| compound | symmetry | method | result |
|---|---|---|---|
| Cr2KLaO8 | P2_1/c, No. 14 | DFT (r2SCAN) | energy above the hull (EAH) 0.0 meV atom⁻¹; cohesive energy 5.31 eV/atom; mass per unit volume 3.79 g/cm^3 |
| Sc3CoSi2 | Pnma | DFT (r2SCAN) | cell volume per atom 17.8 Å³/atom |
| ordered Ba0.8Ca0.2Se | R-3m, No. 166 | r2SCAN+rVV10 | enthalpy of formation -2.36 eV/atom |
| Ga3Ir3Ni | Cmmm, No. 65 | DFT (r2SCAN) | number of electrons in occupied 3d states per Ni atom 8.8; band center ε_3d − E_F of occupied Ni states -1.73 eV; number of electrons in occupied 5d states per Ir atom 8.1; band center ε_5d − E_F of occupied Ir states -3.26 eV; number of electrons in occupied 4s states per Ga atom 1.1; band center ε_4s − E_F of occupied Ga states -7.77 eV |